First-principles data

According to DD-RSH-CAM, Au substituting for In in InAlP2 (P-4m2) has a spectral width of the emission at room temperature (h⁺ capture, initial q = -2) of 0.24 eV.
According to DD-RSH-CAM, Sb substituting for Zn in MgZn7Se8 (F-43m) (ordered alloy, Wyckoff position 4b, coordinated by 4 Se at an average distance of 2.47 Å) has a spectral width of the emission at room temperature (h⁺ capture, initial q = 0) of 0.42 eV.